Simulation summary

formula  case  method  remark  net areal density of Ru atoms added per cycle at 200 °C [atoms/nm²]
thermal ALD of Ru on Ru(10-15) from Ru(dmpd)2, then H2  doses: 10 Pa for 2 s then 100 Pa for 10 s, with 5 s purges, dmpd: 2,4-dimethylpentadienyl  a mean-field microkinetic model on optB88-vdW//rev-vdW-DF2 (worse than guessing on published processes)  this model missed its lab check; every site acts as a step edge in the model; the precursor already loosens a ligand as it lands; the model has no sink for the precursor's carbon, so any that stays limits growth; no growth of Ru, with solid C favoured; that may be false, as this functional puts deposition too far uphill  0.074